Calculated properties

1. H diffusion along the Σ11 (113)[11̄0] symmetric tilt grain boundary in fcc Au: PBEsol (remark: the same calculation in r2SCAN missed its lab check) segregation energy from its most stable site in bulk Au (negative if bound) -0.23 eV